{"formula": "Ta (110) (Im3̄m) on Ba₃V₂O₈ (011̄2) (R3̄m)", "xc": "r2SCAN+rVV10 with HSE06 band edges", "remark": "this method failed a lab check: a barrier's change between two metals on one substrate", "electron barrier [eV]": 0.868, "hole barrier [eV]": 4.47}